MACE-MPA-0 (machine-learned potential) predicts that Ba8LaSe10Y [P4, no. 75] has a lowest q = 0 optical phonon frequency ν_opt (minus sign if imaginary) of 47.39 cm-1.